compound & case & functional & remark & barrier height ΔE‡ relative to the infinitely separated molecule and glass [eV] & barrier height from the molecule's lowest-energy configuration adjacent to the bond [eV] \\
\hline
non-crystalline SiOCN with 11 atom % H (represented by Si$_{40}$O$_{40}$N$_{18}$C$_{10}$H$_{14}$) & reaction Si-C + HBr → Si-Br + H-C of one molecule with one Si-C bond, one typical site, d(Si–C) = 1.88 Å, ∠Si–C–X = 106°, 106° and 129° to this bond, attacked Si coordination 2 O + 1 N + 1 C, leaving C coordination 2 H + 2 Si & rev-vdW-DF2 on r2SCAN+rVV10 geometries & barely checked against measurements; the glass is a bond-switching model; probably about 0.2 eV too low, to judge by coupled cluster on molecules & 1.73 & 2.27 \\